1. BaVS3 (Cmcm): r2SCAN+rVV10 (remark: the magnetic order is undecided) highest magnetic moment on any atom 0.97 μB, spontaneous magnetization 0.00 T, min(E_non-FM) − EFM 0.0 meV per magnetic atom
2. PdMn3 (P-4m2), (311) surface: r2SCAN surface energy γ 1.78 J m-2